Calculated properties

According to RPBE+D3(BJ), a freestanding sheet of ZnCl2 in R-3m (thickness of 4 layers) has an EA of 3.34 eV.